DFT results

ωB97X-D3(BJ) run on saddle point for the gas-phase GaHF2 + H2 → GaH2F + HF protonolysis reaction, singlet path finished: r_Ga–F (breaking bond) = 1.98 angstrom, bond order (Mayer) of the Ga–F bond undergoing cleavage = 0.50, breaking H-H bond distance = 1.05 angstrom, Mayer bond order of the breaking H-H bond = 0.41, d(Ga–H) of the forming bond = 1.76 angstrom, Mayer bond order (MBO) of the Ga–H bond being formed = 0.52